Computed values

With r2SCAN meta-GGA, we obtain for a freestanding NW (wire axis ∥ [111], D = 0.61 nm) of wolfram (W) (Im-3m) (5 atoms per unit cell) a broken-bond fraction of the ideal bulk-truncated structure (bulk bonds ≤ 3.3 Å) of 46 % and a fraction of atoms with CN < CN_bulk in the ideal bulk-truncated structure of 100 %.
With r2SCAN meta-GGA, we obtain for a freestanding NW (wire axis ∥ [2-1-10], D = 0.79 nm) of vanadium disilicide (VSi2) (P6222) (18-atom V6Si12 repeat unit) a broken-bond fraction of the ideal bulk-truncated structure (bulk bonds ≤ 2.99 Å) of 33 % and a fraction of atoms with CN < CN_bulk in the ideal bulk-truncated structure of 78 %.
Calculations on a freestanding NW (wire axis ∥ [001], D = 1.91 nm) of copper dialuminide (CuAl2) (I4/mcm) (96-atom Al64Cu32 repeat unit) with r2SCAN meta-GGA yield a broken-bond fraction of the ideal bulk-truncated structure (bulk bonds ≤ 3.06 Å) of 11 % and a fraction of atoms with CN < CN_bulk in the ideal bulk-truncated structure of 38 %.
With DFT (PBEsol), we obtain for a freestanding NW (wire axis ∥ [100], D = 1.01 nm) of platinum (Pt) (Fm-3m) (21 atoms per unit cell) a broken-bond fraction of the ideal bulk-truncated structure (bulk bonds ≤ 3.32 Å) of 27 % and a fraction of atoms with CN < CN_bulk in the ideal bulk-truncated structure of 76 %.
With r2SCAN meta-GGA, we obtain for a freestanding NW (wire axis ∥ [110], D = 0.76 nm) of aluminium (Al) (Fm-3m) (8 atoms per unit cell) a broken-bond fraction of the ideal bulk-truncated structure (bulk bonds ≤ 3.38 Å) of 33 % and a fraction of atoms with CN < CN_bulk in the ideal bulk-truncated structure of 88 %.
Calculations on a free-standing 0.6 nm diameter [111] nanowire of Mo (Im-3m) (5 atoms per repeat) with r2SCAN meta-GGA yield a broken-bond fraction of the ideal bulk-truncated structure (bulk bonds ≤ 3.28 Å) of 46 % and a fraction of atoms with CN < CN_bulk in the ideal bulk-truncated structure of 100 %.
With r2SCAN meta-GGA, we obtain for a free-standing 0.45 nm diameter [110] nanowire of Nb (Im-3m) (4 atoms per repeat) a broken-bond fraction of the ideal bulk-truncated structure (bulk bonds ≤ 3.45 Å) of 64 % and a fraction of atoms with CN < CN_bulk in the ideal bulk-truncated structure of 100 %.
With r2SCAN meta-GGA, we obtain for a freestanding NW (wire axis ∥ [110], D = 1.63 nm) of cobalt disilicide (CoSi2) (Fm-3m) (63-atom Co21Si42 repeat unit) a broken-bond fraction of the ideal bulk-truncated structure (bulk bonds ≤ 2.76 Å) of 14 % and a fraction of atoms with CN < CN_bulk in the ideal bulk-truncated structure of 48 %.
With r2SCAN meta-GGA, we obtain for a freestanding NW (wire axis ∥ [010], D = 1.65 nm) of nickel monosilicide (NiSi) (Pnma) (60-atom Ni30Si30 repeat unit) a broken-bond fraction of the ideal bulk-truncated structure (bulk bonds ≤ 2.72 Å) of 15 % and a fraction of atoms with CN < CN_bulk in the ideal bulk-truncated structure of 43 %.
Calculations on a freestanding NW (wire axis ∥ [110], D = 1.24 nm) of tantalum monophosphide (TaP) (I41md) (36-atom Ta18P18 repeat unit) with r2SCAN meta-GGA yield a broken-bond fraction of the ideal bulk-truncated structure (bulk bonds ≤ 3.03 Å) of 18 % and a fraction of atoms with CN < CN_bulk in the ideal bulk-truncated structure of 56 %.